Calculated properties

| Crystal | Space group | System | Functional | Remark | Result |
|---|---|---|---|---|---|
| WCr2 | Fd-3m | neutral Cr vacancy, 24-atom cell, Cr-rich | GGA-PBEsol | - | formation energy 1.9 eV |
| ordered GaTe0.5Se0.5 | P63mc, no. 186 | Bi_Te center, under +0.8% of biaxial strain in the (0001) plane, 1 in 8 | LDA | doubtful: it includes the strain energy of another functional's geometry | substitution energy 1.3 eV |